Computed values

Within PBEsol, GaAlNAs(112̄0) surface [P3m1, #156] (3.6-Å-thick slab) is found to have a surface energy σ of 0.19 J m⁻².
Within MACE-MPA-0 (machine-learned potential), Mo₄Re(100) surface [C2/m, #12] (6.4-Å-thick slab) is found to have a surface energy σ of 3.00 J m⁻².